DFT results

When an Ag–N defect pair (Ag(Zn)–N(O)) in zincite (ZnO) (charge 0, spin 1, about C1 symmetry, nucleus: Zn with 3 O at 1.95 to 1.98 Å and 1 N at 1.98 Å, 1.98 Å from the atom with the most spin) is calculated with HSE06 (remark: the ground state is unsure; the sign means little, as η is near 1), the ⁶⁷Zn quadrupolar coupling constant CQ is 5.39 MHz and the electric field gradient asymmetry parameter is 0.96.

We ran ωB97M-V//ωB97X-D3(BJ) on gaseous ZrH2 (name: zirconium dihydride) and found that its EA_ad is 0.70 eV.

When the model's 5 Ta atoms bonded to five N, one O and one Ta in the electrode in a stack of a-Al₂O₃ between two TaN(001) contacts is calculated with PBEsol on r2SCAN geometries (remark: atoms' shifts narrowly missed their lab check; one small model of the interface; the stack has a lower, rebuilt form), the mean ΔEB(Ta 4f) (initial state, relative to the electrode-interior mean) is -0.06 eV, the minimum initial-state ΔEB(Ta 4f) relative to the mean EB inside the electrode is -0.15 eV and the highest initial-state Ta 4f chemical shift referenced to the mean peak position inside the electrode is -0.03 eV.

We ran PBEsol on diffusion of the pair of substitutional Mo and a vacancy on Al sites along the coincidence interface of Al3Sc(111) with O-terminated α-quartz SiO2(0001) (lattices matched 3:4 by surface cells, in-plane rotation 30°, SiO₂ lattice strained to fit by 1.7% and 1.7%) (remark: the same calculation in r2SCAN missed its lab check; an idealized interface; a lower structure may exist) and found that its segregation energy referenced to the identical defect in bulk Al₃Sc (negative values favor segregation) is -2.01 eV.

When an O atom (bonded to 1 Nb at 1.98 Å and 3 Ru at 2.14 to 2.20 Å; bonded to the added Nb; 1.5 Å outside the electrode's outer plane) at Nb on Si's site (2.5 Å into the amorphous SiO2 from the electrode's outer plane) in a stack of amorphous SiO₂ sandwiched between Ru(0001) electrodes with 1.1 additional O atoms/nm² is calculated with r2SCAN ΔSCF (remark: atoms' shifts narrowly missed their lab check; one small model of the interface; the oxide's binding energies are probably too high), the O 1s BE (vs. EF, calibrated to one measured line) is 530.43 eV.

We ran detailed balance with unit sticking on r2SCAN+rVV10//rev-vdW-DF2 on adsorbed CH₃Br on the Mo–Si-terminated t-MoSi₂(110) surface (t = tetragonal) (remark: the same calculation in rev-vdW-DF2 missed its lab check on binding energies) and found that its log10 of the desorption rate constant in s⁻¹ at 200 °C is 6.5, its log10 of the desorption rate constant in s⁻¹ at 300 °C is 8.0 and its log10 of the desorption rate constant in s⁻¹ at 400 °C is 8.9.

We ran r2SCAN with a full core hole on an O atom (neighbours In at 2.14 Å (which has 5 O), In at 2.14 Å (6 O), In at 2.23 Å (6 O), In at 2.30 Å (6 O)) in a-In-Zn-O (cation ratio In:Zn = 5:1) (defect-free, melt-quenched sample 6, broadened by 1 eV, energy scale aligned to the experimental peak of ZnO) (remark: not checked against measurements; a learned potential made the glass) and found that its O K-edge XAS peak cross-section (1st of 2 peaks) is 1.18 Mb and its oxygen K-edge photoabsorption cross section at peak 2 of 2 is 0.77 Mb.

When atomic H adsorbed on Ru/Si-terminated CsCl-type RuSi(110) precovered with 14.4 H per nm² (A = 0.97 nm²) is calculated with RPBE//rev-vdW-DF2 (remark: the same calculation in rev-vdW-DF2 missed its lab check on clean surfaces), the ΔEf (vs. H₂(g)) is 0.05 eV and the E_ads − E_ads(clean surface), positive if weaker is 0.14 eV.

When AlN:Li,Si (8.33 and 16.7 cat%, respectively), layered hexagonal structure with the layers fixed flat (fully relaxed, single Al₃₆Si₈Li₄N₄₈ SQS) is calculated with HSE06 on r2SCAN+rVV10 geometries (remark: not checked against measurements), the E − Ewz is 254.6 meV per formula unit.

We ran PBEsol on monoclinic (P21/c) ZrO2 with Al on 6.25% of the cation sites and Ta on 6.25% of the cation sites (clamped to the polar phase's (001) plane at 0% biaxial strain, in its own lowest orientation, one quasi-random Zr28Al2Ta2O64 cell) (remark: not checked against measurements) and found that its relative energy with respect to the ferroelectric Pca2_1 film is -37.1 meV per formula unit.

We ran r2SCAN on an O atom (bonded to 1 In and 2 Ga; 2.90 Å from the defect) at interstitial H (charge +1; as a hydroxyl; nearest metals Ga at 2.4 Å, Ga at 2.6 Å, Ga at 2.9 Å, Ga at 2.9 Å and In at 3.1 Å) in a-In-Ga-O (cation ratio In:Ga = 1:5) (remark: not checked against measurements; a learned potential made the glass; includes a lasting rearrangement of the glass; without the cell's charged background, about 0.2 eV higher per unit of positive charge; with the core hole its sign may differ) and found that its initial-state O 1s core-level binding energy shift relative to the O average in the defect-free film is -0.01 eV and its initial-state contribution to the O 1s binding energy shift, referenced to the same atom with no defect present is 0.03 eV.

We ran HSE06 on H_i in the interfacial region of GeO₂ on Ge(111) (on the a-GeO₂ side, 2.2 Å from interface 1, bonds to O: 1 at charge +1, 1 at charge -1) (remark: one site in one model; one charge is only metastable; the H stays a proton, with its electrons on the stack's own atoms; this method missed its lab check) and found that its vertical trap level ET − EV(Ge) for charge 0 → +1 is 0.16 eV, its relaxation energy after the vertical transition from charge 0 to +1 is 0.62 eV and its 1D configuration coordinate offset ΔQ, charge states +1/0 is 11.4 amu^½ Å.

We ran TASK on r2SCAN geometries on R3m-phase InGaZnO₄ doped on the O site at Br/(Br + O) = 6.25 at.% (3.1×10²¹ Br atoms/cm³) (layered crystal, Ga and Zn never sharing a layer, neutral dopant supercell, 3m site bonded to 1 Ga and 3 Zn, cell not relaxed after doping (undoped r2SCAN lattice), no spin-orbit) (remark: not checked against measurements) and found that its calculated band gap Eg of the undoped host is 2.669 eV.

When boundary diffusion of Al along the Σ5 (001) TGB in face-centered cubic Ir is calculated with PBEsol (remark: the same calculation in r2SCAN missed its lab check), the energy of substitutional Al above the most favourable Al configuration there is 0.00 eV, the excess energy of the Al_Ir–V_Ir defect complex over the most favorable Al state there is 1.32 eV and the ΔE_int for Al (interstitial or interstitialcy, relative to the most stable Al state there) is 2.01 eV.

We ran r2SCAN with half a core hole on an O atom (neighbours Ga at 1.83 Å (which has 4 O), Ga at 1.92 Å (4 O), In at 2.36 Å (6 O), Zn at 2.42 Å (5 O)) in amorphous In-Ga-Zn-O (In:Ga:Zn = 2:3:1) (defect-free, melt-quenched sample 7, broadened by 1 eV, energy scale aligned to the experimental peak of ZnO) (remark: such values missed their lab check; a learned potential made the glass) and found that its leading-edge position of the O K-edge XAS at σ_abs = 0.25 Mb is 532.72 eV, its intensity-weighted mean energy of the O K-edge absorption (528–548 eV) is 538.49 eV, its oxygen K-edge absorption peak energy (1st of 3 peaks) is 534.8 eV, its O K-edge XAS peak position (peak 2 of 3) is 536.8 eV and its O K-edge absorption peak energy (3rd of 3 peaks) is 540.6 eV.

We ran HSE06 on Au on Si's site with added H near the interface of SiO2 on Si0.75Ge0.25(001) strained to Si (at a depth of 3.6 Å in the Si₀.₇₅Ge₀.₂₅ from interface 1) (remark: one site in one model; one charge is only metastable; not checked against measurements) and found that its E(+1/0) − EV, with EV of Si₀.₇₅Ge₀.₂₅ is -0.16 eV.